{"compound": "Ba4Nb2O9", "space_group": "P-3m1", "system": "(01-12) surface, ending in half a plane of O over Nb", "method": "r2SCAN meta-GGA", "shift of the outer O atoms toward the vacuum, relative to the slab midplane [Å]": -0.71}
{"compound": "BiRhGeO6", "space_group": "P-31c, no. 163", "system": "(10-10) facet, Ge (out of RhGe) termination above half a plane of O, half a plane of O, Rh (out of RhGe) and Bi2O4", "method": "r2SCAN meta-GGA", "shift of the outer Ge atoms toward the vacuum, relative to the slab midplane [Å]": -0.40}
{"compound": "Li2EuGeS4", "space_group": "I-42m, no. 121", "system": "(1 1 0) facet, half a plane of Li termination above S", "method": "r2SCAN meta-GGA", "shift of the outer Li atoms toward the vacuum, relative to the slab midplane [Å]": -0.60}
{"compound": "Ba2Zr6O13", "space_group": "C2/m, no. 12", "system": "(0 1 0) facet, Ba2Zr6O13 termination above Ba2Zr6O13", "method": "r2SCAN meta-GGA", "shift of the outer Ba atoms toward the vacuum, relative to the slab midplane [Å]": -0.22}